First-principles data

## triclinic ordered BaHf0.25Zr0.75S3 (P-1)
DFT-r2SCAN results
mixing enthalpy with respect to Pnma BaZrS3 and Pnma BaHfS3: -0.019 meV per atom